First-principles data

[ωB97X-D3(BJ)] gaseous WCl(NH2)⁻, quartet, anion of: amidochlorotungsten: zero-point energy = 0.673 eV, lowest harmonic vibrational wavenumber = 49 cm^-1, maximum harmonic vibrational wavenumber = 3605 cm^-1
[ωB97X-D3(BJ)] gaseous SiH2(SMe), name: dihydrido(methanethiolato)silicon: zero-point energy = 1.500 eV, lowest harmonic vibrational wavenumber = 105 cm^-1, maximum harmonic vibrational wavenumber = 3179 cm^-1
[ωB97X-D3(BJ)] gaseous NiH⁻, triplet, anion of: nickel monohydride (remark: a ground state's spin is unsure): zero-point energy = 0.092 eV, ω_harm = 1492 cm^-1
[ωB97X-D3(BJ)] gaseous Hf(MeCp)⁻, triplet, anion of: (methylcyclopentadienyl)hafnium (remark: a ground state's spin is unsure; more diffuse functions might bind the anion more): zero-point energy = 2.981 eV
[ωB97X-D3(BJ)] gaseous ZrCl2(NMe2)2⁻, doublet, anion of: dichlorobis(dimethylamido)zirconium: zero-point energy = 4.458 eV
[ωB97X-D3(BJ)] gaseous Rh(Me-amd)(cod), name: (1,5-cyclooctadiene)(N,N'-dimethylacetamidinato)rhodium: zero-point energy = 8.631 eV
[ωB97X-D3(BJ)] gaseous ClCO⁻, singlet, in loosely held pieces, anion of: chloroformyl radical: zero-point energy = 0.153 eV
[ωB97X-D3(BJ)] gaseous SeF4⁺, doublet, cation of: selenium tetrafluoride: zero-point energy = 0.266 eV, lowest harmonic vibrational wavenumber = 189 cm^-1, maximum harmonic vibrational wavenumber = 848 cm^-1
[ωB97X-D3(BJ)] gaseous HfHF3⁺, doublet, cation of: trifluorohydridohafnium: zero-point energy = 0.218 eV, lowest harmonic vibrational wavenumber = 75 cm^-1, maximum harmonic vibrational wavenumber = 743 cm^-1
[ωB97X-D3(BJ)] gaseous ZnHF⁻, doublet, anion of: fluorohydridozinc: zero-point energy = 0.146 eV
[ωB97X-D3(BJ)] gaseous C2HF5, name: pentafluoroethane: zero-point energy = 1.034 eV, lowest harmonic vibrational wavenumber = 73 cm^-1, maximum harmonic vibrational wavenumber = 3124 cm^-1
[ωB97X-D3(BJ)] gaseous SiCl3(acac)⁻, doublet, anion of: (acetylacetonato)trichlorosilane: zero-point energy = 3.205 eV
[ωB97X-D3(BJ)] gaseous InMe(CF3)⁻, singlet, anion of: methyl(trifluoromethyl)indium: zero-point energy = 1.244 eV
[ωB97X-D3(BJ)] gaseous IrO2⁻, singlet, anion of: iridium dioxide: zero-point energy = 0.138 eV
[ωB97X-D3(BJ)] gaseous CuCl(NH3)⁻, doublet, anion of: amminechlorocopper: zero-point energy = 1.046 eV, lowest harmonic vibrational wavenumber = 122 cm^-1, maximum harmonic vibrational wavenumber = 3415 cm^-1
[ωB97X-D3(BJ)] gaseous Sc(MeCp)⁺, doublet, cation of: (methylcyclopentadienyl)scandium: zero-point energy = 3.051 eV